With GGA-PBE, we obtain for Zn at the Ga position in tetragonal FeCoGaAl [P4mm] (sublattice concentration 1/8) an electronic density of states near the Fermi level (within about 0.4 eV) of 0.778 states/eV per atom, a near-EF spin polarization of -38.90 % and a maximum atom-resolved spin moment of 1.021 Bohr magnetons.

Calculations on Ta at the Nb position in cubic NbO (niobium monoxide) [Pm-3m] (sublattice concentration 1/12) with r²SCAN yield an electronic density of states near the Fermi level (within about 0.4 eV) of 0.350 states/eV per atom.